Q: What does GGA-PBEsol give for beta-Si3N4 (P63/m) (+2% uniaxial strain along [0001])?
A: The static dielectric constant κ is 8.3.
When unstrained Si3N4 (β, P63/m) is measured, the static permittivity is 7.9 (ceramic, 298 K).

Task: estimate the SevenNet-0 (machine-learned potential) result for CdCu₂MgO₄ (P3m1) (remark: without LO-TO splitting).
Answer: highest phonon wavenumber at q = 0 (without LO–TO splitting) 464 cm-1